Computed values

the reaction AlH2(hfac)* → AlH2* + hfac* on Ru(0001), hfac: hexafluoroacetylacetonate / rev-vdW-DF2 (remark: this method puts whole depositions too far uphill) / reaction energy (each species adsorbed separately) 0.90 eV
C₂H₂_ad → 2 CH_ad on Mo(111) / rev-vdW-DF2 (remark: not checked against measurements) / reaction energy (each species adsorbed separately) 0.10 eV